At the r2SCAN level, P substituting for O in tetragonal perovskite PbTiO3 (1b site, CN = 1 (Ti), d_avg = 1.76 Å) shows a distance from the P atom to its nearest neighbour, O (charge +7) of 1.54 Å, a displacement of the P atom from the lattice site (charge +7) of 2.58 Å, a distance from the P atom to its nearest neighbour, Ti (charge -1) of 2.25 Å and a displacement of the P atom from the lattice site (charge -1) of 0.08 Å.
At the r2SCAN with HSE06 band edges level, Cu substituting for Ta in B-Ta2O5 (using elemental reference phases for the atomic chemical potentials) (remark: not checked against measurements) shows a formation energy with Fermi level in mid gap of 10.13 eV and a most stable charge with Fermi level in mid gap of -3 e.
At the r2SCAN+rVV10 level, the reaction O-Hf(OMe)3* + H2S → O-Hf(OMe)2(SH)* + MeOH (co-reactant's ligand exchange; following O-H* + Hf(OMe)4 → O-Hf(OMe)3* + MeOH; the grafted Hf is bonded to one O and one OH of the surface) on hydroxylated α-cristobalite SiO2(101) with 4.9 single silanols per nm² (cell cross-section 1.63 nm² parallel to the surface) shows a Bader charge of the reacting Hf atom at the transition state of 2.67 e, a Bader charge of the reacting O atom at the transition state of -1.20 e, a Bader charge of the reacting S atom at the transition state of -0.39 e and a Bader charge of the reacting H atom at the transition state of 0.36 e.
According to BEEF-vdW + harmonic transition-state theory on rescaled rev-vdW-DF2 geometries and vibrations, near-surface H out-diffusion in Ir(100) (H coverage 1.7 atoms/nm², from the most stable site at 2.15–4.3 Å depth to the most stable subsurface site up to 2.15 Å deep, tunneling neglected) (remark: the real surface reconstructs, unlike this one) has a log10 of the rate constant in s⁻¹ (200 °C) of 6.9, a log10 of the rate constant in s⁻¹ (300 °C) of 7.9 and a log10 of the rate constant in s⁻¹ (400 °C) of 8.5.
According to DD-RSH-CAM, an interstitial Cr atom in sinoite (Si2ON2) (remark: a lower state may be missing; less sure for a partly filled d or f shell; a charge may not be stable; the carriers may be the host's own; the host's gap may be too wide; this method missed its lab check) has a transition level above valence band (+3/+2) of 0.08 eV and a transition level below conduction band (+3/+2) of 8.03 eV.
According to r2SCAN, an In atom (bonded to 5 O; 2.72 Å from the defect) at interstitial H (charge +1; as a hydroxyl; nearest metals In at 2.7 Å, In at 2.8 Å, Zn at 2.9 Å, In at 3.2 Å and In at 3.6 Å) in low-density amorphous InGaZnO4 (4.75 g/cm³) (remark: such values missed their lab check, which had only other elements; a learned potential made the glass; includes a lasting rearrangement of the glass; the sign means little, as η is near 1) has a quadrupole coupling C_Q of ¹¹⁵In of 212 MHz and a field-gradient asymmetry η of 0.95.
According to r2SCAN+rVV10, initially bare cubic TaN(100), after adsorbing 10.4 F per nm² (0.77 nm² cell) (remark: from a provisional projection; r2SCAN+rVV10's magnetism here may be an artefact; the slab may be too thin; the starting surface has a lower form) has a mean F-Ta ICOHP (added F bonded to 1 Ta) of -7.50 eV and a mean F-Ta bond order ICOBI (added F bonded to 1 Ta) of 0.88.
According to HSE06 on r2SCAN geometries, a metal with a share of the trapped electrons at interstitial H (charge -1; with two electrons trapped on metals) in amorphous In-Zn-O with In:Zn = 1:1 (remark: such values missed their lab check, which had only other elements; a learned potential made the glass; most sites may ionize in a larger cell; some sites aren't minima in HSE06; most sites include a lasting rearrangement of the glass; most sites are probably less stable than at charge +1) has a size of the quadrupole coupling C_Q of ¹¹⁵In (mean over 21 sites where that is In) of 278 MHz, a size of the quadrupole coupling C_Q of ¹¹⁵In (lowest of 21 sites where that is In) of 110 MHz, a size of the quadrupole coupling C_Q of ¹¹⁵In (highest of 21 sites where that is In) of 457 MHz, a scatter (1σ) of the size of the quadrupole coupling C_Q of ¹¹⁵In (over 21 sites where that is In) of 94 MHz, a size of the quadrupole coupling C_Q of ¹¹⁵In (mean over the 6 sites where it's bonded to 3 O) of 343 MHz and a size of the quadrupole coupling C_Q of ¹¹⁵In (mean over the 10 sites where it's bonded to 4 O) of 265 MHz.